Task: estimate the transition-state theory on r²SCAN+rVV10 result for the reaction TaCl5 → TaCl4* + Cl* at a full inhibitor layer of aniline (bound by aniline → C6H6N* + ½ H2; 2.7 per nm²) on bare W(110) (1.48 nm² cell, gas at 10 Pa) (remark: not checked against measurements; an unconfirmed saddle; the product can fall back, so it assumes a further step that takes 1 s; with estimated vibrations).
Answer: log10(r_net / s⁻¹) per site at 250 °C, competing reactions neglected -1.9, log10(r_net / s⁻¹) per site at 400 °C, competing reactions neglected -4.7 and log10(r_net / s⁻¹) per site at 550 °C, competing reactions neglected -6.3

Q: What does transition-state theory on rev-vdW-DF2//r²SCAN+rVV10 give for HfCl4 adsorbed on a full inhibitor layer of methanethiol (bound by MeSH + OH* → CH3S* + H2O; 3.3 per nm²) on a-HfO2 with an OH site density of 6.7 sites/nm² (1.19 nm² cell) (remark: not checked against measurements; one patch of a glass that a learned potential made; with estimated vibrations)?
A: The molecular desorption activation energy from the local Arrhenius slope at 250 °C is 1.19 eV, the log10 of the first-order rate constant for molecular desorption in s⁻¹ at 150 °C is 3.5, the log10 of the first-order rate constant for molecular desorption in s⁻¹ at 250 °C is 6.2 and the log10 of the first-order rate constant for molecular desorption in s⁻¹ at 350 °C is 8.0.

Q: What does optB88-vdW//r²SCAN+rVV10 give for the reaction O-H* + AlH3(NMe3) → O-AlH2(NMe3)* + H2 (AlH3(NMe3) = trihydrido(trimethylamine)aluminium) on a-SiO2 with an OH site density of 4.1 sites/nm² (1.45 nm² cell) (remark: not checked against measurements; one patch of a glass that a learned potential made; the slab has a lower form)?
A: The energy of the adsorbed products relative to the separated reactants is -2.55 eV, the reaction energy to the fully separated products, referenced to the separated reactants is -2.45 eV and the product desorption energy is 0.10 eV.

Task: estimate the transition-state theory on r²SCAN+rVV10 result for the reaction [C7H8N]* + HfCl4 → Cl* + [C7H8N]HfCl3 at a full inhibitor layer of p-toluidine (bound by toluidine → C7H8N* + ½ H2; 4.0 per nm²) on bare Cu(111) slab (1.48 nm² cell, gas at 10 Pa) (remark: not checked against measurements; from a constrained structure, not a true saddle; the separated products may be too high; the top may be a constrained point on the way into the layer; with estimated vibrations).
Answer: log10(r_net / s⁻¹) per site at 150 °C, competing reactions neglected -6.8, log10(r_net / s⁻¹) per site at 250 °C, competing reactions neglected -5.6 and log10(r_net / s⁻¹) per site at 350 °C, competing reactions neglected -4.8

Q: What does HSE06-D3(BJ)//r²SCAN+rVV10 give for an inhibitor layer of trimethoxy(propyl)silane (bound by Si(nPr)(OMe)3 + H* → SiC5H13O2* + CH4O) on amorphous WO3 surface bearing 4.1 OH groups per square nanometer, a model of the native oxide on W metal (1.46 nm² cell) (remark: r2SCAN+rVV10 missed its lab check on layers' densities and losses; one patch of a glass that a learned potential made)?
A: The saturation coverage θ_sat (filled until no sites remain or further molecules gain over 0.5 eV less than the first) is 2.0 molecules per nm².

Q: What does r²SCAN+rVV10 give for the reaction [C5H7O2]* + CoCp(CO)2 → [C5H7O2]Co(C5H5)(CO)* + CO (CoCp(CO)2 = dicarbonyl(cyclopentadienyl)cobalt) at a full inhibitor layer of acetylacetone (enol) (bound by Hacac → C5H7O2* + ½ H2; 2.7 per nm²) on bare Co(0001) (1.47 nm² cell) (remark: not checked against measurements)?
A: The energy of the adsorbed products relative to the separated reactants is 1.68 eV and the reaction energy to the fully separated products, referenced to the separated reactants is 1.78 eV.

Q: What does r²SCAN+rVV10 give for the reaction Mo(CO)6 → Mo(CO)5* + CO* at a full inhibitor layer of butylphosphonic acid (bound by BuPO3H2 → PC4H10O3* + ½ H2; 5.6 per nm²) on clean (100) surface of TiN (1.78 nm² cell) (remark: not checked against measurements; a surface atom is drawn up, over an unknown barrier; from a constrained structure, not a true saddle; its electronic state is in doubt)?
A: The transition-state energy referenced to the reactants at infinite separation is 8.44 eV, the ETS − EIS, with the adsorbed state as initial state (IS) is 8.75 eV and the inhibitor-induced shift in transition-state energy (inhibited minus uninhibited surface, each at its best site) is 9.52 eV.

Task: estimate the transition-state theory on rev-vdW-DF2//r²SCAN+rVV10 result for the reaction Ru(acac)2(CO)2 → Ru(acac)2(CO)* + CO* (Ru(acac)2(CO)2 = bis(acetylacetonato)dicarbonylruthenium) at a full inhibitor layer of acetylacetone (enol) (bound by Hacac → C5H7O2* + ½ H2; 2.5 per nm²) on bare Ru(0001) slab (1.57 nm² cell, gas at 10 Pa) (remark: not checked against measurements; a higher saddle may lie on the way; from a constrained structure, not a true saddle; with estimated vibrations).
Answer: Arrhenius parameter Ea for the rate constant from the adsorbed state at 250 °C 1.40 eV, log10[k(250 °C)/s⁻¹] for the adsorbed precursor state reacting -0.4 and log10 of the site-normalized forward reaction rate in s⁻¹ at 250 °C, treating the reaction as irreversible -9.4

Q: What does transition-state theory on r²SCAN+rVV10 give for the reaction Ru(acac)2* + H2 → RuH(acac)* + Hacac on amorphous Si3N4 with 4.3 NH2 and 4.3 NH per nm², carrying the product of N-H* + Ru(acac)3 → N-Ru(acac)2* + Hacac (2.33 nm² cell, gas at 10 Pa) (remark: not checked against measurements; a higher saddle may lie on the way; an approximate top, which may be no true saddle; its edge-sharing tetrahedra may be unusually reactive; one patch of a glass that a learned potential made; the slab has a lower form)?
A: The Arrhenius parameter Ea for the rate constant from the adsorbed state at 250 °C is 1.17 eV, the log₁₀ of the Arrhenius prefactor for the surface reaction starting from the adsorbed state, in s⁻¹, at 250 °C is 10.1, the log10[k(250 °C)/s⁻¹] for the adsorbed precursor state reacting is -1.2, the log10 of the rate constant of the reverse reaction in s⁻¹ at 250 °C is 8.7 and the log10 of the reaction probability at 250 °C is -15.8.

Task: estimate the transition-state theory on rev-vdW-DF2//r²SCAN+rVV10 result for the reaction Hf(MeCp)2Me(OMe) → Hf(MeCp)2(OMe)* + Me* (Hf(MeCp)2Me(OMe) = methoxo(methyl)bis(methylcyclopentadienyl)hafnium) on clean C54-TiSi2(001) (1.57 nm² cell, gas at 10 Pa) (remark: this method missed its lab check on sticking probabilities; a lower, reacted state exists; its electronic state is in doubt; other bonds change too; the product can fall back, so it assumes a further step that takes 1 s; the saddle may be that of another motion; the slab has a lower form; with estimated vibrations).
Answer: log10(r_net / s⁻¹) per site at 150 °C, competing reactions neglected 4.1, log10(r_net / s⁻¹) per site at 250 °C, competing reactions neglected 4.1, log10(r_net / s⁻¹) per site at 350 °C, competing reactions neglected 3.7 and log10(r_net / s⁻¹) per site at 450 °C, competing reactions neglected 1.2

Q: What does rev-vdW-DF2//r²SCAN+rVV10 give for the reaction Ru(dmbd)(CO)3 → Ru(dmbd)(CO)2* + CO (Ru(dmbd)(CO)3 = tricarbonyl(2,3-dimethylbutadiene)ruthenium) on 2×1 reconstruction of the Si0.5Ge0.5 (100) surface terminated with one hydrogen per dimerized atom (1.22 nm² cell) (remark: r2SCAN+rVV10 missed its lab check on barriers; one random arrangement of the alloy)?
A: The ETS − EIS, with the adsorbed state as initial state (IS) is 1.55 eV and the transition-state energy referenced to the reactants at infinite separation is 1.04 eV.

Q: What does r²SCAN+rVV10 give for the reaction MoO2(acac)* + H2 → MoHO2* + Hacac on amorphous MoO3 with 4.1 OH per nm² (a model of molybdenum's native oxide), carrying the product of O-H* + MoO2(acac)2 → O-MoO2(acac)* + Hacac (1.46 nm² cell) (remark: not checked against measurements; from a constrained structure, not a true saddle; one patch of a glass that a learned potential made; the precursor's own reaction is doubtful)?
A: The ETS − EIS, with the adsorbed state as initial state (IS) is 1.47 eV and the transition-state energy referenced to the reactants at infinite separation is 1.39 eV.